DFT results

Crystal	Symmetry	Method	net magnetic moment μ [μ_B/atom]
CoGa2	I4/mmm	DFT (r2SCAN)	0.00